DFT results

Within HSE06 on r2SCAN geometries, an In atom (bonded to 6 O; 2.70 Å from the defect) at interstitial H (charge +1; as a hydroxyl; nearest metals In at 2.5 Å, In at 2.7 Å, Ga at 2.7 Å, Ga at 2.9 Å and In at 3.1 Å) in amorphous InGaZnO4 (remark: such values missed their lab check, which had only other elements; a learned potential made the glass) is found to have a ¹¹⁵In quadrupolar coupling constant C_Q of -107 MHz.